{"formula": "KIr2As2", "sg": "I4/mmm", "xc": "r²SCAN", "net magnetization [Bohr magnetons per atom]": 0.0}
{"formula": "NiAu2Tl3Bi3", "sg": "P-62m, No. 189", "xc": "GGA-PBEsol", "net magnetization [Bohr magnetons per atom]": 0.0}
{"formula": "GaHfSe3", "sg": "P6_3/mmc, No. 194", "xc": "r2SCAN+rVV10", "net magnetization [Bohr magnetons per atom]": 0.0}
{"formula": "TlVO3", "sg": "Pbcm", "xc": "r2SCAN+U", "net magnetization [Bohr magnetons per atom]": 0.0}
{"formula": "KNi2TiO3(AsO4)", "sg": "R-3, No. 148", "xc": "r2SCAN+U+rVV10", "net magnetization [Bohr magnetons per atom]": 0.0}
{"formula": "Li8Zn4GaGe2VS16", "sg": "P-42m, No. 111", "xc": "r2SCAN+rVV10", "net magnetization [Bohr magnetons per atom]": 0.0}
{"formula": "La4Si2AsO8Cl", "sg": "P2_1/m, No. 11", "xc": "r2SCAN+rVV10", "net magnetization [Bohr magnetons per atom]": 0.0}
{"formula": "Ba4Cu3O6(CO3)", "sg": "Imm2, No. 44", "xc": "r2SCAN+U", "net magnetization [Bohr magnetons per atom]": 0.0}
{"formula": "Al3TiO6", "sg": "P1, No. 1", "xc": "r2SCAN+U", "net magnetization [Bohr magnetons per atom]": 0.0}
{"formula": "CaZr6C2", "sg": "P-3m1, No. 164", "xc": "r²SCAN", "remark": "the magnetic order is undecided", "net magnetization [Bohr magnetons per atom]": 0.0}
{"formula": "Y6Cu16Zn7", "sg": "Fm-3m, No. 225", "xc": "r²SCAN", "net magnetization [Bohr magnetons per atom]": 0.0}
{"formula": "PtSO4", "sg": "Im-3m, No. 229", "xc": "r²SCAN", "net magnetization [Bohr magnetons per atom]": 0.0}
{"formula": "Bi4ZnO9", "sg": "P2/c, No. 13", "xc": "r²SCAN", "net magnetization [Bohr magnetons per atom]": 0.0}
{"formula": "InW2O6", "sg": "Ima2, No. 46", "xc": "r²SCAN", "net magnetization [Bohr magnetons per atom]": 0.0}
{"formula": "ordered K0.5Li0.5CuSi2O6", "sg": "C2/m, No. 12", "xc": "HSEsol", "net magnetization [Bohr magnetons per atom]": 0.0}
{"formula": "Cu3Au-type PdCu3", "xc": "r²SCAN", "net magnetization [Bohr magnetons per atom]": 0.0}